Ba3CoN3 [P63/m]
functional: r²SCAN
slope of ln(magnetic moment) vs. ln(volume): 0.04
bulk modulus −V(∂P/∂V): 29.6 GPa

Fe3Co3Ni2 [Immm]
functional: r²SCAN
slope of ln(magnetic moment) vs. ln(volume): 0.41
bulk modulus −V(∂P/∂V): 201 GPa